Computed values

cubic LaMg3(110)/orthorhombic Ca2Ge(011) contact / r²SCAN+rVV10 with HSE06 band edges (remark: this method failed a lab check: a barrier's change between two metals on one substrate) / Ec − EF at the interface 0.620 eV / EF − Ev at the interface 0.0747 eV